Computed values

[r2SCAN+rVV10] bare TiN(100), surface N atom (bonded to 5 Ti, and to Al of the adsorbate; level with the adsorbate-free surface's top heavy atom) beside intact adsorbed AlHMe2, coverage 0.86 per nm²: shortest bond length N-Ti = 2.16 Å, longest bond length N-Ti = 2.22 Å, bond length N-Al (to the adsorbate) = 1.92 Å